DFT results

Task: estimate the r2SCAN+rVV10 result for monoclinic AcRb3Te6Y2 (C2/m).
Answer: principal component of the electric field gradient at the yttrium site 0.22 ×10²¹ V/m², EFG asymmetry (Y) 0.49, principal component of the electric field gradient at the actinium site 6.83 ×10²¹ V/m² and EFG asymmetry (Ac) 0.09

Task: estimate the r2SCAN result for tetragonal GaRh2V (P4/mmm).
Answer: volume per atom 13.6 Å³/atom